[r2SCAN on HSE06 geometries] hexagonal La2O3, nearest-neighbor Y_{La}–Ge_{La} pair, charge 0, spin 1/2, about Cs symmetry, nucleus: La with 7 O at 2.38 to 2.72 Å, 3.91 Å from the atom with the most spin, mean of 2 alike (remark: this charge is never the stable one; the isotropic part lacks core polarization): ¹³⁹La isotropic hyperfine coupling constant = 7.41 MHz, ¹³⁹La dipolar hyperfine term A_dip (A∥ = A_iso + 2A_dip) = 1.23 MHz